Calculated properties

Rb2KInBr4 (space group P2/m, #10), +1% uniaxial strain along [001]
functional: DFT (r2SCAN)
energy relative to the unstrained cell: 0.154 meV/atom
uniaxial stress, positive in tension: 0.129 GPa

Co2AlRu3Cu2 (space group I4mm, #107)
functional: optB86b-vdW
remark: doubtful: it includes the strain energy of another functional's geometry
energy of mixing from CoRu2Cu and CoAl2Cu in the P4/mmm structure: -34.07 meV/atom

La2Ag2SbP (space group P-6m2, #187)
functional: DFT (r2SCAN)
density of states within about 0.2 eV of the Fermi level: 0.883 states/eV per atom
Drude plasma energy (mean over directions): 3.118 eV
Drude plasma energy (in the basal plane): 3.407 eV
Drude plasma energy (along c): 2.438 eV
resistivity times mean free path, ρλ (mean over directions): 16.36 10⁻¹⁶ Ω m²
resistivity times mean free path, ρλ (in the basal plane): 14.56 10⁻¹⁶ Ω m²

Cu3Si (space group Pmm2, #25)
functional: mBEEF
remark: doubtful: it includes the strain energy of another functional's geometry
energy of formation: 0.0 eV per atom
experiment: Cu3Si (phase not stated): formation enthalpy -13.6 kJ/mol, or -0.0352 eV/atom